A (001) film of AlW (approximately 11 Å thick, with Ni on the outermost Al sites) was studied in DFT (PBEsol), where its mean nearest-neighbor separation equals 2.570 Å, its vertical distance between the top and bottom atoms equals 9.083 Å and its nearest-neighbour distance from a substitution site to the rest of the slab equals 2.459 Å.
a (11-20)-oriented bcc V surface (thickness t = 10.7 Å) was studied in MEAM (force field), where its surface energy per unit area equals 2.61 J/m². When V (bcc, Im-3m) is measured, the mean surface energy is 2.5 J/m².
Mn_{Ni} in Al10MoNi in R-3 (1-in-4 replacement) was studied in PBEsol+DMFT, where its maximum PM-phase persistent d-shell moment equals 0.472 Bohr magnetons and its largest instantaneous d-shell magnetic moment equals 2.071 Bohr magnetons.
Within TM, a (110)-oriented Pd2Pt2Sn surface in C2/m (thickness t = 10.2 Å) is found to have an electronic DOS in a window of about ±0.2 eV centered on the Fermi energy of 0.795 states/eV per atom.
PtSeTe in P21/m was studied in DFT (r2SCAN), where its electronic DOS in a window of about ±0.2 eV centered on the Fermi energy equals 0.311 states/eV per atom.
a (100)-oriented AuRbS2 surface in P4/mbm (thickness t = 15.3 Å) was studied in hybrid DFT (HSE06), where its surface energy per unit area equals 0.17 J/m².
Within r²SCAN+D3(BJ)+SOC, a (110)-oriented Au3Mg2SnSr3 surface in Amm2 (thickness t = 8.2 Å) is found to have an electronic DOS in a window of about ±0.2 eV centered on the Fermi energy of 0.492 states/eV per atom.
K4Ag2Au2SeS3 in Imm2 was studied in DFT (r2SCAN), where its heat of formation equals -0.79 eV atom⁻¹.
Neutral V_{Pt} (site 1 of 2) in Ba2Pt3 in C2/c (30-atom supercell) was studied in hybrid DFT (HSE06), where its electronic DOS in a window of about ±0.4 eV centered on the Fermi energy equals 0.252 states/eV per atom.
A (10-10) film of Cr2Ti (approximately 8 Å thick, with Mo on the outermost Cr sites) was studied in DFT (r2SCAN), where its electronic DOS in a window of about ±0.2 eV centered on the Fermi energy equals 0.946 states/eV per atom.
Within DFT (r2SCAN), Al2B3N6Sc in Cm is found to have a computed widest DOS gap near the Fermi level EF of 3.443 eV and a computed energy gap between occupied and unoccupied states of 3.443 eV.
Br substituting for Se in Cd2SSe in P-4m2 (1 in 8) was studied in DFT (r2SCAN), where its substitution energy equals 0.71 eV.